| Formula | Space group | Case | Method | Result |
|---|---|---|---|---|
| zircon-type hafnium silicate | - | rhenium replacing silicon, 25% Re | r2SCAN meta-GGA | net spin magnetisation per cell 3 Bohr magnetons; largest atomic spin magnetic moment 1.375 Bohr magnetons |
| TlKCl₂ (110) | Fm3̄m | 8.0 Å film | WC | E_vac − E_VBM 5.61 eV |
| Sn₂HfS₃Se₃ | R3 | sheet, 2 layers | r²SCAN+D3(BJ)-ATM | cleavage energy E_cl 0.24 J/m^2 |
| Al₄CN₂S | I4̄2m | - | PET-OMat-S (machine-learned potential) | mean atomic volume 12.9 A^3/atom |
| Fe₄NbB₂ (100) | Cmmm | 5.0 Å film | DFT (PBEsol) | magnetic moment 0.77 μ_B/atom |
| Ga₇As₂Sb₅ | I4̄m2 | tin replacing antimony (site 3 of 3), 1 in 10 | DFT (PBEsol) | calculated energy gap between occupied and unoccupied states 0.000 eV |
| PbPdF₆ (112̄0) | R3̄m | 11.0 Å film | HSE12s | calculated band-gap energy 3.59 eV |
| Al₇N₄P₃ | Cm | selenium replacing phosphorus (site 3 of 3), 1 in 6 | r2SCAN meta-GGA | ΔE_sub 0.54 eV |
| Ti₂HfSb (010) | Cmcm | 10.0 Å film | r²SCAN+D3(BJ)-ATM | γ_surf 1.92 J/m^2 |
| perovskite lanthanum indate | - | - | r2SCAN meta-GGA | calculated band-gap energy 3.48 eV |
| Ga₄NPAs₂ | P4̄m2 | - | r2SCAN meta-GGA | lattice constant a 3.779 Å; unit cell dimension c 10.54 Å |
| GaCaI₃ | C2/m | - | DFT (PBEsol) | incompressibility 11 GPa |
| InAg₃Ba | - | (100) film, about 8 Å thick, with Zn for the outermost Ag | DFT (PBEsol) | average nearest-neighbor distance 2.807 Å; out-of-plane distance between the outermost atoms 5.242 Å; distance from a substituent to the closest unsubstituted atom of the slab 2.609 Å |
| C11b PdTi₂ | - | - | DFT-LDA | density of states N(E) averaged over approximately E_F ± 0.4 eV 0.748 states/eV per atom |
| Os₂NpSi₂ | I4/mmm | - | HSE06 hybrid DFT | magnetic moment 0.75 μ_B/atom |
| Sc₅SiTe₅ | C2/m | - | DFT (PBEsol) | mean atomic volume 25.3 A^3/atom |